Calculated properties

| formula | case | theory | remark | Bader charge of C (ground state) [e] |
|---|---|---|---|---|
| hydroxylated monoclinic HfO₂(1̄11) surface (2.3 terminal OH/nm², 2.3 bridging OH/nm²) | C atom (in C4H12N2Sb; bonded to 3 H and N; 1.2 Å above the adsorbate-free surface's top heavy atom) of the adsorbed product of the step O-H* + Sb(NMe2)3 → O-Sb(NMe2)2* + HNMe2, adsorbed at an areal density of 0.76/nm² | r2SCAN on r2SCAN+rVV10 geometries | the product may have lower forms | 0.25 |